Calculated properties

Compound; Case; Method; Remark; Transition-state energy relative to the separated reactants [eV]; Activation barrier from the adsorbed state [eV]
amorphous SiO2 with 4.1 OH per nm²; "reaction [C2H3O2]* + AlMe2(OiPr) → Me* + [C2H3O2]AlMe(OiPr) (AlMe2(OiPr) = isopropoxodimethylaluminium) at a full inhibitor layer of acetic acid (bound by AcOH + OH* → C2H3O2* + H2O; 3.4 per nm²), 1.45 nm² cell"; HSE06-D3(BJ)//r²SCAN+rVV10; "not checked against measurements; an unconfirmed saddle; one patch of a glass that a learned potential made; the slab has a lower form"; 0.29; 1.73